{"formula": "ScCo2Ge", "sg": "Fm-3m", "xc": "r2SCAN meta-GGA", "average formation energy E_f for a vacancy set [eV]": 0.68}